Simulation summary

KTlAl2As4S10 (P1), (2-32) surface | r2SCAN meta-GGA (remark: perhaps lowered by a distortion) | γ$_{surf}$ 0.28 J m⁻²
SrCaHf2O6 (R3), (10-14) surface | r²SCAN+rVV10 | γ$_{surf}$ 1.76 J m⁻²
trigonal GaITe(11$\bar{2}$1) (P3m1, trigonal) | r²SCAN+D4 | γ$_{surf}$ 0.30 J m⁻²
NaAlGeO4 (I-4), (110) surface | r2SCAN meta-GGA (remark: perhaps lowered by a distortion) | γ$_{surf}$ 1.25 J m⁻²
orthorhombic As$_{2}$S$_{9}$(110) (C222$_{1}$, orthorhombic) | r²SCAN+rVV10 | γ$_{surf}$ 0.13 J m⁻²
rhombohedral I$_{2}$Pb$_{2}$Te(0001) (R$\bar{3}$m, rhombohedral) | r²SCAN+rVV10 | γ$_{surf}$ 0.10 J m⁻²
trigonal CdMg$_{2}$S$_{3}$(10$\bar{1}$2) (P$\bar{3}$m1, trigonal) | r2SCAN meta-GGA | γ$_{surf}$ 0.46 J m⁻²
trigonal MgNbO$_{3}$(01$\bar{1}$4) (P$\bar{3}$c1, trigonal) | r2SCAN meta-GGA | γ$_{surf}$ 1.60 J m⁻²
hexagonal CaHf$_{2}$N$_{4}$Zr(10$\bar{1}$2) (P6$_{3}$/mmc, hexagonal) | r2SCAN meta-GGA | γ$_{surf}$ 2.07 J m⁻²
Hg30Be8SnTcSe40 (P1), (010) surface | r²SCAN+rVV10 | γ$_{surf}$ 0.45 J m⁻²
ScAlZr2N2 (P63/mmc), (10-11) surface | r2SCAN meta-GGA | γ$_{surf}$ 1.72 J m⁻²
trigonal Al$_{3}$Co$_{2}$Te$_{8}$(0001) (P$\bar{3}$m1, trigonal), treated as non-magnetic | r²SCAN+rVV10 | γ$_{surf}$ 0.14 J m⁻²
orthorhombic Pd$_{2}$RhTe$_{3}$(013) (Pnma, orthorhombic) | r2SCAN meta-GGA | γ$_{surf}$ 0.51 J m⁻²
cubic pyrochlore scandium pyrogermanate(100) | r2SCAN meta-GGA (remark: perhaps lowered by a distortion) | γ$_{surf}$ 2.08 J m⁻²
L21 Co$_{2}$GeTi(331) | r2SCAN meta-GGA | γ$_{surf}$ 2.40 J m⁻²
tetragonal CaO$_{4}$Re(114) (I4$_{1}$/a, tetragonal) | r2SCAN meta-GGA | γ$_{surf}$ 0.72 J m⁻²
hexagonal Be$_{3}$Ir(21$\bar{3}$0) (P6$_{3}$/mmc, hexagonal) | r2SCAN meta-GGA | γ$_{surf}$ 1.80 J m⁻²
monoclinic Fe$_{8}$Ga(001) (C2/m, monoclinic) | r2SCAN meta-GGA | γ$_{surf}$ 2.19 J m⁻²
rhombohedral BBe$_{12}$C$_{7}$(3$\bar{2}$$\bar{1}$2) (R$\bar{3}$, rhombohedral) | r2SCAN meta-GGA (remark: perhaps lowered by a distortion) | γ$_{surf}$ 0.99 J m⁻²
V2W2IrPt3 (I-4m2), (114) surface | r2SCAN meta-GGA | γ$_{surf}$ 2.56 J m⁻²
tetragonal La$_{32}$NTe$_{23}$(211) (I$\bar{4}$, tetragonal) | r²SCAN+rVV10 | γ$_{surf}$ 0.89 J m⁻²
monoclinic titanium trisulfide (TiS$_{3}$) (P2$_{1}$/m, monoclinic), (001) slab | r²SCAN+rVV10 | γ$_{surf}$ 0.18 J m⁻²
monoclinic AsGe$_{5}$V$_{3}$(13$\bar{1}$) (C2, monoclinic) | r2SCAN meta-GGA | γ$_{surf}$ 1.02 J m⁻²
orthorhombic rubidium cadmium chloride (RbCdCl$_{3}$) (Pnma, orthorhombic), (011) slab | r²SCAN+rVV10 | γ$_{surf}$ 0.39 J m⁻²
triclinic S$_{13}$Sc$_{2}$Zr$_{5}$(001) (P$\bar{1}$, triclinic) | r²SCAN+rVV10 | γ$_{surf}$ 0.28 J m⁻²
KHg4Ga5Se6S6 (P1), (110) surface | r2SCAN meta-GGA | γ$_{surf}$ 0.38 J m⁻²
Mn4RuSiB2 (I4/mcm), (211) surface | r2SCAN meta-GGA | γ$_{surf}$ 2.36 J m⁻²
rhombohedral LiNdSe$_{2}$(0001) (R$\bar{3}$m, rhombohedral), different surface termination | r²SCAN+rVV10 (remark: may be polar) | γ$_{surf}$ 1.01 J m⁻²
orthorhombic Al$_{2}$CuN$_{4}$P(110) (Pmn2$_{1}$, orthorhombic) | r2SCAN meta-GGA | γ$_{surf}$ 1.82 J m⁻²
hexagonal B$_{4}$GeHf$_{3}$(11$\bar{2}$0) (P$\bar{6}$m2, hexagonal) | DFT (PBEsol) | γ$_{surf}$ 2.89 J m⁻²
cubic BeMn$_{16}$Nb$_{15}$(110) (Fm$\bar{3}$m, cubic), treated as non-magnetic | r2SCAN meta-GGA | γ$_{surf}$ 2.93 J m⁻²
hexagonal Pt$_{3}$Sn(10$\bar{1}$1) (P6$_{3}$/mmc, hexagonal) | r2SCAN meta-GGA | γ$_{surf}$ 1.50 J m⁻²